| compound | space group | case | functional | remark | change in unrelaxed cleavage energy per F atom with respect to the pristine crystal [eV] | maximum traction under rigid separation (estimated at the r2SCAN peak-traction opening) [GPa] | relative change in peak traction compared with the pure crystal, estimated at the r2SCAN peak opening [%] |
|---|---|---|---|---|---|---|---|
| MoSi2 | I4/mmm, No. 139 | brittle cleavage along a (001) sheet of F solutes occupying Si lattice sites, C11b, F areal density 2.44 atoms/nm², i.e. 1 per 4 primitive cells of the cleavage plane, no net charge, cleavage between layers separated by 1.33 Å, symmetric Si termination | PBEsol on rescaled r²SCAN geometries | not checked against measurements; may be of another magnetic state | -2.18 | 31.4 | -12.5 |